Q: What does r2SCAN+D3(BJ)+SOC give for a neutral Au-on-In antisite in Ca3Au2AgIn3 in P31m (27-atom cell, from the pure elements) (remark: doubtful: it includes the strain energy of another functional's geometry)?
A: The defect formation enthalpy ΔHf is 0.06 eV.

Q: What does PET-OMat-S+D3(BJ) (machine-learned potential) give for the neutral S vacancy (site 1 of 3) in S6 Se2 Sn3 Ti1 in P-3m1 (36-site supercell, all Δμ = 0 relative to the elemental phases)?
A: The defect formation enthalpy ΔHf is 1.73 eV.

Q: What does r²SCAN give for a neutral C vacancy (site 2 of 2) in ZrTa2C3 in Immm (30-atom cell, from the pure elements)?
A: The defect formation enthalpy ΔHf is 1.01 eV.

Task: estimate the PET-OMat-S (machine-learned potential) result for the neutral Pd vacancy (next to 4 Al and 8 Pt) in Al1 Pd3 Pt4 in I4/mmm (32-site supercell, all Δμ = 0 relative to the elemental phases).
Answer: defect formation enthalpy ΔHf 0.91 eV

Task: estimate the r2SCAN+SOC result for a neutral interstitial Ar atom in Al1 Mg1 Zr2 in P4/mmm (36-site supercell, all Δμ = 0 relative to the elemental phases) (remark: doubtful: it includes the strain energy of another functional's geometry).
Answer: defect formation enthalpy ΔHf 5.62 eV

Task: estimate the HSE result for a neutral N interstitial in AgSb3 in R-3m (52-atom cell, Sb-rich) (remark: doubtful: it includes the strain energy of another functional's geometry).
Answer: defect formation enthalpy ΔHf 1.98 eV

Q: What does rev-vdW-DF2 give for the neutral Pb self-interstitial in Pb5 S5 Sn1 Te1 in Cm (36-site supercell, all Δμ = 0 relative to the elemental phases) (remark: doubtful: it includes the strain energy of another functional's geometry)?
A: The defect formation enthalpy ΔHf is 1.54 eV.

Q: What does OFR2 give for the neutral Ag self-interstitial in Ag1 Au1 Ba1 Se4 Sn1 in C2 (32-site supercell, all Δμ = 0 relative to the elemental phases) (remark: doubtful: it includes the strain energy of another functional's geometry)?
A: The defect formation enthalpy ΔHf is 1.15 eV.

Task: estimate the GGA-PBEsol result for a neutral Sn-on-La antisite defect (next to 2 La, 2 Pd and 5 Sn) in La4 Pd1 Sn3 in Pmm2 (32-site supercell, all Δμ = 0 relative to the elemental phases).
Answer: defect formation enthalpy ΔHf 1.61 eV

Task: estimate the r2SCAN+SOC result for a neutral Si vacancy (site 2 of 3) in Sn3Ge2Si3 in P3m1 (32-atom cell, from the pure elements) (remark: doubtful: it includes the strain energy of another functional's geometry).
Answer: defect formation enthalpy ΔHf 1.33 eV

Q: What does HSE give for a neutral C interstitial in YPt2B2C in I4/mmm (30-atom cell, from the pure elements) (remark: doubtful: it includes the strain energy of another functional's geometry)?
A: The defect formation enthalpy ΔHf is 2.79 eV.

Task: estimate the PET-OMAD-S (machine-learned potential) result for the neutral Sn vacancy (site 1 of 4) in Ge1 S4 Se1 Sn4 in Cm (30-site supercell, all Δμ = 0 relative to the elemental phases).
Answer: defect formation enthalpy ΔHf 0.48 eV